DFT results

ordered PtSe1.75Te0.25 (space group Cm, monoclinic)
functional: PET-MAD-S 1.6 (machine-learned potential)
remark: doubtful: it includes the strain energy of another functional's geometry
heat of formation: -0.42 eV/atom

ordered Zr0.2Ti0.8N (space group C2/m, monoclinic)
functional: DFT-r2SCAN
electronic density of states near the Fermi level (within about 0.4 eV): 0.405 states/eV per atom